First-principles data

AuGaSnS4 (I-4) was studied in r2SCAN+SOC, where its mean electron mass equals 0.20 m_e.